First-principles data

CaPdNiP2 (I-4m2)
functional: MACE-MPA-0 (machine-learned potential)
ΔE_f: -0.8 eV/atom

half-Heusler ThRhSb(1 1 0), 9.4 Å thick layer
functional: DFT-PBEsol
conduction band minimum below the vacuum level: 3.3 eV